DFT results

We ran r2SCAN on interstitial H in amorphous In-Zn oxide (In:Zn = 1:3) (153-atom sample no. 3) (remark: a learned potential made the glass; the activation energy is too high, to judge by measurements) and found that its percolation threshold energy for long-range hopping above the most stable site, charge state +1 is 1.45 eV.

When H interstitial in amorphous In-Ga-Zn-O (In:Ga:Zn = 3:2:1) (174-atom sample no. 3) is calculated with HSE06 (remark: a learned potential made the glass; the activation energy is too high, to judge by measurements), the percolation threshold energy for long-range hopping above the most stable site, charge state +1 is 1.47 eV.